Simulation summary

DFT (r2SCAN) gives Ag substituting for Y (Ag_Y) in A-type yttrium oxide (1 in every 12 substituted) a total spin magnetic moment of the cell of 2.001 μB and a maximum spin magnetic moment on a single atom of 0.599 μB.
GW (G₀W₀@r²SCAN) gives Ti substituting for Zr in PbZrO3 (Pbam) (1 in 8) a calculated maximum bandgap in the neighbourhood of the Fermi energy of 3.808 eV and a calculated energy gap between occupied and unoccupied states of 3.808 eV.
DFT (r2SCAN) predicts that Co4Zn (101) (I4/m) (8.9 Å slab) has a mean nearest-neighbor separation of 2.390 Å, a film thickness measured between the outermost atomic centers of 8.028 Å and a shortest interatomic distance of 2.350 Å.
HSEsol gives TlSe-type InGaTe2 (I4/mcm) a calculated energy gap between occupied and unoccupied states of 0.000 eV.
PBEsol+SOC gives Sr8RuIrO12 (R-3) a magnetic moment of 0.13 μB/atom.
rVV10 gives WMoS2Te2 (P2/m) a B_0 of 48 GPa.
r²SCAN-L gives NiCu3Al2 (P3m1) (remark: doubtful: a missing or small moment may come from starting with too little spin, or none) a DOS within ~0.4 eV of E_F of 0.526 states/eV per atom.
hybrid DFT (HSE06) gives RhPt3Pd3 (R-3) a DOS within ~0.4 eV of E_F of 1.184 states/eV per atom.
DFT (PBEsol) gives Ta2MoGa2 (100) (P4/mbm) (10.0 Å slab) a surface energy per unit area of 2.70 J/m^2.
hybrid DFT (HSE06) predicts that Be4CdTe5 (I-4m2) has an a of 4.075 Å, a unit-cell edge length c of 29.63 Å, a mass per unit volume of 5.309 g/cc, a mean nearest-neighbor separation of 2.488 Å and a shortest interatomic distance of 2.446 Å.
mBEEF gives a neutral Li-on-Sn antisite (Li_Sn) (site 1 of 2) in NaLiSn2Br6 (R3) (supercell size: 30 atoms) (remark: doubtful) a total spin magnetic moment of the cell of 0.966 μB and a maximum spin magnetic moment on a single atom of 0.292 μB.
PET-OMat-S+D3(BJ) (machine-learned potential) gives ZrSn2S5Se (Cm) a ΔH_f of -0.83 eV per atom.